DFT results

According to DFT (r2SCAN), monoclinic CuF2 (P21/c) (at 300 K) has a phononic part of the thermal conductivity for heat flow along the crystallographic a axis of 5.1 W/m-K, a κ_lat (b axis) of 5.9 W/m-K and a lattice thermal conductivity along the c axis of 10 W/m-K.
According to DFT (r2SCAN), Sr2NbO4 (I4/mmm) has a calculated E_gap of 0.00 eV.
According to HSE06 + spin-orbit coupling, free holes in Rb2LiAlBi2 (Ibam) has a thermopower S with 1e+18 carriers/cm³ at 600 K of 492 μV/K, a thermopower S with 1e+19 carriers/cm³ at 600 K of 304 μV/K, a thermopower S with 1e+20 carriers/cm³ at 600 K of 116 μV/K and a thermopower S with 1e+21 carriers/cm³ at 600 K of 53 μV/K.
At the r2SCAN+U level, ErCoO3 (Pnma) (at 300 K) shows a phononic part of the thermal conductivity for heat flow along the crystallographic a axis of 12 W/m-K, a κ_lat (b axis) of 11 W/m-K and a lattice thermal conductivity along the c axis of 11 W/m-K.